Within r2SCAN+rVV10, a sheet of CrTe2I in C2/m (2 layers) is found to have a CBM depth below vacuum of 4.6 eV. A (11-20)-oriented surface of NiPdF6 in R-3 (film 9.8 angstroms in thickness) was studied in r2SCAN+rVV10, where its CBM depth below vacuum equals 7.6 eV. Within PBEsol, a (11-20)-oriented surface of lanthanum platinum bismuthide in P6_3mc (film 9.4 angstroms in thickness) is found to have a CBM depth below vacuum of 3.6 eV. A (101)-oriented surface of MgBaPF in P4/nmm (film 7.8 angstroms in thickness) was studied in r2SCAN+D4+SOC, where its CBM depth below vacuum equals 2.6 eV.